- Eu2I3Br [Pmc21]: r2SCAN+rVV10, under hydrostatic pressure B (hydrostatic compression) 26 GPa